Formula, Space group, Theory, V/N [Å³/atom]
PdPtGe, #186, vdW-DF3-opt1, 16